{"formula": "Sr5Pb3F", "sg": "Fmmm", "case": "neutral F interstitial, 36-atom cell, from the pure elements", "xc": "r²SCAN", "defect formation energy [eV]": -4.73}